crystal  symmetry  system  functional  remark  result  experimental value
CuPt-ordered GaAlAs2  R3m  -0.75% uniaxial strain along [0001]  DFT-PBEsol  -  hole mass (harmonic mean over directions) 0.180 m_e; energy relative to the unstrained cell 0.513 meV/atom; uniaxial stress, positive in tension -0.944 GPa  -
AlB3N2P2  Pmm2  -  r²SCAN+rVV10  -  volume 13.2 Å³/atom  -
InS  -  ultrathin sheet  DFT-r2SCAN  -  electron affinity 4.25 eV  -
In2Al2NAs3  Pm  +1.2% uniaxial strain along [100]  WC  -  density of states within about 0.2 eV of the Fermi level 0.086 states/eV per atom; energy relative to the unstrained cell 0.558 meV/atom; uniaxial stress, positive in tension 0.692 GPa  -
L10 GaTi  P4/mmm  +1.2% uniaxial strain parallel to [001]  DFT-PBEsol  without LO-TO splitting  highest zone-center phonon 267 cm-1  -
AlGaIn2N4  Cm  -  DFT-PBE  doubtful  static dielectric constant 12.7  -
rutile MgF2  -  -  DFT-PBE  doubtful: it includes the strain energy of another functional's geometry  formation energy -3.42 eV/atom  formation enthalpy -1124 kJ/mol (298 K, fluorine bomb calorimetry)
SiWO5  Pm  biaxially strained by +1.5% in the (001) plane, cell otherwise fixed  GLLB-SC  doubtful  hole mass (harmonic mean over directions) 4.902 m_e  -